Calculated properties

- Zr10Ga3Bi3 (P-62m): hybrid DFT (HSE06) bulk modulus 114 GPa